Simulation summary

According to HSE06 hybrid DFT, SrPbH2O2ClBr in P3m1 (-0.8% uniaxial strain along [11-20]) has a CBM effective mass of 0.51 m_0.